Calculated properties

ScCoH6 (space group R-3m); GAM (remark: without LO-TO splitting); top optical phonon 1873 cm-1
TiSi3C4 (space group Amm2); PBEsol; lowest optical phonon at the zone centre (negative if imaginary) 184.9 cm⁻¹; mean electronic relative permittivity 10.37; long-wavelength refractive index (mean over directions) 3.220